DFT (r2SCAN) predicts that As≡Si3 in place of •Si≡Si3 near the (001) Si/HfO2 interface (0.6 Å into the Si from interface 1, the upper (001) face of Si against HfO2) (remark: one site in one model; not checked against measurements) has a passivation reaction energy (negative if exothermic) exchanging atoms with grey As and Si (Fermi level at mid-gap of Si) of -1.36 eV.
hybrid DFT (HSE06) predicts that a Si dangling bond (backed by two Si and one O) with As in place of the Si near the interface of SiO2 on Si0.75Ge0.25(001) strained to Si (0.8 Å into the Si0.75Ge0.25 from interface 2) (remark: one site in one model; not checked against measurements) has a passivation reaction energy (negative if exothermic) exchanging atoms with grey As and Si (Fermi level at mid-gap of Si0.75Ge0.25) of 0.01 eV.